| crystal | symmetry | system | functional | remark | result |
|---|---|---|---|---|---|
| orthorhombic La3O7Rh | Cmcm | - | BLYP | - | density of states within about 0.4 eV of the Fermi level 0.422 states/eV per atom; spin polarisation near the Fermi level -44.90 %; largest spin moment on one atom 0.870 μB |
| alpha-nickel molybdate | C2/m | In atom occupying a Ni lattice site (site 2 of 2), 1 in 4 | PBEsol+DMFT | - | largest lasting moment of a d shell in the paramagnet 1.861 μB; largest instantaneous moment of a d shell 1.909 μB |
| rhombohedral tungsten diboride | R-3m | - | HSE06 hybrid DFT | - | density of states within about 0.2 eV of the Fermi level 0.100 states/eV per atom |
| monoclinic BiCSc2Y | P2/m | Ge atom occupying a Bi lattice site, 1 in 6 | DFT (PBEsol) | - | substitution energy -0.25 eV |
| fcc nickel | - | substitutional Re dopant, 1 in 27 | HSE06 hybrid DFT | doubtful: it includes the strain energy of another functional's geometry | substitution energy -0.79 eV |
| cubic InMgNiRh | F-43m | (110) surface plane, 4.4 Å film | DFT (PBEsol) | - | work function 3.97 eV |
| tetragonal Al5NbNi2 | I4/mmm | (100) surface plane, 5.9 Å film | HSE06 hybrid DFT | - | density of states within about 0.2 eV of the Fermi level 0.265 states/eV per atom |
| tetragonal Cl2Cs2I2Sn | I4/mmm | (100) surface plane, 13.8 Å film | DFT (PBEsol) | - | surface energy 0.15 J/m² |
| Fe2Pt2Ni3 | C2/m | - | DFT (PBEsol) | - | lattice constant a 8.178 Å; lattice constant b 3.618 Å; lattice constant c 5.792 Å; density 13.26 g/cm³; mean distance to the nearest neighbour 2.534 Å; β of the conventional cell 97.91 ° |
| cubic LiNbOsSn | F-43m | (110) surface plane, 11.1 Å film | r2SCAN meta-GGA | - | surface energy 2.07 J/m² |
| trigonal Al3Au2Y3 | P31m | Cd atom occupying an Au lattice site, 1 in 6 | OFR2 | doubtful: it includes the strain energy of another functional's geometry | substitution energy 1.41 eV |
| tetragonal Au12Pd3V | P4/mmm | neutral vanadium antisite on the Au site (site 2 of 5), 32-atom cell | r2SCAN meta-GGA | doubtful: the average over energy may be far from the value at the Fermi level itself, and can even change the other way | density of states within about 0.4 eV of the Fermi level 0.476 states/eV per atom |
| tetragonal AlLaO | P4/nmm | - | DFT (PBEsol) | - | volume 21.9 Å³ per atom |
| tetragonal FLiPbTe | P4/nmm | - | HSE06 hybrid DFT | - | volume 22.0 Å³ per atom |
| tetragonal vanadium digermanide | I4/mmm | (100) surface plane, 4.9 Å film | HSEsol | - | calculated band gap 0.00 eV |
| tetragonal IrRh2Zn | I-4m2 | (100) surface plane, 3.8 Å film | rVV10 | - | work function 5.09 eV |
| trigonal CNbSnV | P-3m1 | Cr atom occupying a vanadium lattice site, 1 in 8 | vdW-DF2 | - | density of states within about 0.4 eV of the Fermi level 0.687 states/eV per atom; spin polarisation near the Fermi level 4.06 %; net spin moment of the cell 1.385 μB; largest spin moment on one atom 1.111 μB |
| rhombohedral GaLa4Zn3 | R-3m | - | WC | - | density of states within about 0.4 eV of the Fermi level 0.954 states/eV per atom |
| Mg4Pt2Ag | R-3m | neutral Ag vacancy, 28-atom cell, from the pure elements | HSE06 hybrid DFT | doubtful: it includes the strain energy of another functional's geometry | formation energy 0.68 eV |
| orthorhombic HfNSnZn | Cmcm | - | HSE06 hybrid DFT | - | calculated band gap 0.00 eV |
| monoclinic PtSTe | C2/m | neutral S antisite on the Te site, 36-atom cell, from the pure elements | HSE06 hybrid DFT | doubtful: it includes the strain energy of another functional's geometry | formation energy 0.21 eV |
| tetragonal AgAuHf | P4/nmm | Ga atom occupying an Au lattice site, 1 in 8 | r2SCAN meta-GGA | - | substitution energy 0.70 eV |
| monoclinic Hf2In3Ti4 | C2/m | (100) surface plane, 13.8 Å film | HSEsol | doubtful: it includes the strain energy of another functional's geometry | surface energy 1.90 J/m² |
| monoclinic Cd4S2Se2TeZn | C2 | - | SevenNet-0 (machine-learned potential) | - | bulk modulus 46 GPa |